DFT results

Crystal; Space group; Method; Remark; ω_max(Γ) [cm⁻¹]
AgF; I4/mmm; rVV10; without LO-TO splitting; 242